Calculated properties

At the DFT-r2SCAN level, BaSrTi2O6 (space group P4/mmm) shows a volume of 12.4 Å³ per atom.